Computed values

## Bi3AsTe6 in R3m
r²SCAN+rVV10 results
effective mass of holes in the a–b plane: 0.25 m₀
m*h,∥c: 0.48 m₀

## FeCo2Pt in I4/mmm
r²SCAN results
Re(ε) at 633 nm: -10
optical dielectric constant (imaginary part, 633 nm): 28